Simulation summary

V3S4 (No. 12) was studied in r2SCAN, where its magnetization M equals 0.28 Bohr magnetons per atom.

Within r2SCAN+SOC, a free-standing 2D crystal of Na2UI6 (No. 148) (2 monolayers) is found to have a magnetization M of 0.21 Bohr magnetons per atom.

Within PBEsol, the Mg2MnNi3(10-10) surface (No. 194) (film 4.2 angstroms in thickness) is found to have a magnetization M of 0.72 Bohr magnetons per atom.

TbIr2Si2 (P4/nmm) was studied in HSE06, where its magnetization M equals 1.25 Bohr magnetons per atom.

MnPdCo6 (No. 187) was studied in PBEsol, where its magnetization M equals 1.58 Bohr magnetons per atom.

A free-standing 2D crystal of MnS2 (No. 186) (4 monolayers) was studied in rev-vdW-DF2, where its magnetization M equals 0.93 Bohr magnetons per atom.

the Fe4Co(010) surface (No. 69) (film 4.0 angstroms in thickness) was studied in HSE06, where its magnetization M equals 2.72 Bohr magnetons per atom.

Within HSE06, the RhNi4Cu4(001) surface (No. 139) (film 3.5 angstroms in thickness) is found to have a magnetization M of 0.43 Bohr magnetons per atom.

Within PBEsol, the (110) surface of M-type GdTaO4 (C2/c) (9.6 Å film) is found to have a magnetization M of 1.17 Bohr magnetons per atom.

Within PBEsol, the (10-10) surface of Ti2Cu3Si (P63/mmc) (8.4 Å film) is found to have a magnetization M of 0.40 Bohr magnetons per atom.

L12 FePd3 was studied in vdW-DF-cx, where its magnetization M equals 1.07 Bohr magnetons per atom. In experiments on it, the saturation moment per atom is 1.1 μB (Cu3Au type, polycrystal, atomically ordered, extrapolated to 0 K, magnetisation).

Within BEEF-vdW, CoAu2Ga2 (P3m1) is found to have a magnetization M of 0.18 Bohr magnetons per atom.

Within PBEsol+U, the NpOSe(100) surface (No. 129) (film 9.5 angstroms in thickness) is found to have a magnetization M of 1.00 Bohr magnetons per atom.

the CoNi2(001) surface (No. 71) (film 14.7 angstroms in thickness) was studied in r2SCAN, where its magnetization M equals 1.08 Bohr magnetons per atom.

Within MS0, the ZrCoCu2(100) surface (No. 139) (film 5.4 angstroms in thickness) is found to have a magnetization M of 0.23 Bohr magnetons per atom.

Within vdW-DF-C09, the (110) surface of Rh4Co (I4/m) (8.3 Å film) is found to have a magnetization M of 0.50 Bohr magnetons per atom.

monoclinic GdNbO4 was studied in HSEsol, where its magnetization M equals 1.17 Bohr magnetons per atom.

Within PBEsol, the DyNiSi2(001) surface (No. 63) (film 3.9 angstroms in thickness) (remark: not the ground state) is found to have a magnetization M of 1.18 Bohr magnetons per atom.

Within r2SCAN, the (110) surface of Zr5Fe4Co (P4/mmm) (8.8 Å film) is found to have a magnetization M of 0.47 Bohr magnetons per atom.

Within PBEsol, the (11-20) surface of CrN2 (P-6m2) (9.4 Å film) is found to have a magnetization M of 0.19 Bohr magnetons per atom.

A free-standing 2D crystal of InCrS3 (No. 36) (2 monolayers) was studied in HSE12s, where its magnetization M equals 0.60 Bohr magnetons per atom.

Within r2SCAN, the Ta5Mn4Rh(101) surface (No. 123) (film 11.8 angstroms in thickness) (remark: doubtful: two programs disagree under PBEsol) is found to have a magnetization M of 0.37 Bohr magnetons per atom.

The (010) surface of NbCrTe5 (P21/m) (9.3 Å film) was studied in HSE06 (remark: doubtful: the run may have ended in a false, metastable or unconverged electronic or spin state), where its magnetization M equals 0.43 Bohr magnetons per atom.

Co5Pd (No. 164) was studied in HISS (remark: doubtful: the cells may be in different spin or electronic states, so their differences needn't come from the stated change), where its magnetization M equals 1.68 Bohr magnetons per atom.

The (100) surface of EuFCl (P4/nmm) (8.0 Å film) was studied in PBEsol, where its magnetization M equals 2.33 Bohr magnetons per atom.

Within LDA, the (100) surface of IrNi4 (I4/m) (8.4 Å film) (remark: doubtful: the smearing may have much effect on the result) is found to have a magnetization M of 0.41 Bohr magnetons per atom.

The (11-20) surface of La2ZnCrO6 (R-3) (11.1 Å film) was studied in HSE06, where its magnetization M equals 0.20 Bohr magnetons per atom.

Within HISS, the Nb2MoCo(110) surface (No. 225) (film 8.8 angstroms in thickness) is found to have a magnetization M of 0.31 Bohr magnetons per atom.

Within WC, the Pt2NiZn(100) surface (No. 139) (film 9.7 angstroms in thickness) is found to have a magnetization M of 0.24 Bohr magnetons per atom.

the HfMnO4(010) surface (No. 13) (film 15.4 angstroms in thickness) was studied in r2SCAN (remark: not the ground state), where its magnetization M equals 0.50 Bohr magnetons per atom.

the Y2FeIrGa4(110) surface (No. 38) (film 8.9 angstroms in thickness) was studied in PBEsol (remark: not the ground state), where its magnetization M equals 0.23 Bohr magnetons per atom.

Within LDA, Pt2Co5Al7 (No. 10) is found to have a magnetization M of 0.14 Bohr magnetons per atom.